DFT results

| Formula | Case | Functional | Remark | log10 of the forward rate constant in s⁻¹ at 200 °C | log10 of the forward rate constant in s⁻¹ at 300 °C | log10 of the forward rate constant in s⁻¹ at 400 °C | log10 k$_{b}$ (s⁻¹ per site, unit coverages) at 300 °C |
|---|---|---|---|---|---|---|---|
| dissociation of adsorbed BNB into adsorbed BN and B on Mo(321) | - | harmonic transition-state theory on optB88-vdW//rev-vdW-DF2 | the same calculation in rev-vdW-DF2 missed its lab check on barriers; a lower path, on which other bonds change too, may exist | 7.9 | 8.8 | 9.5 | 3.1 |
| reaction Ru(Cp)* → Ru(cyclo[CCHCHCHCH])* + H* on Ru(0001) precovered with 3.9 CN per nm² | 1.02 nm² of surface per periodic cell | harmonic transition-state theory on rev-vdW-DF2 | this method missed its lab check on clean surfaces' barriers | 4.7 | 6.2 | 7.2 | 7.2 |